Calculated properties

| Formula | Space group | Method | Bulk elastic modulus [GPa] |
|---|---|---|---|
| Au3Cu | Pmmn | MACE-MPA-0 (machine-learned potential) | 137 |
| TiNiPtAl | F-43m, No. 216 | PBEsol | 193 |
| HfZrO2Se2 | Pmm2, No. 25 | PBEsol | 100 |
| NbAl5 | R32 | MACE-MPA-0 (machine-learned potential) | 131 |
| Fe2Ga3 | P-3m1 | MACE-MPA-0 (machine-learned potential) | 108 |
| BaAl2TiO6 | R-3, No. 148 | PBEsol | 118 |
| InGa4AlN6 | P3, No. 143 | GFN1-xTB (tight binding) | 95 |
| Al3PAs2 | I-4m2 | PET-OMat-S (machine-learned potential) | 72 |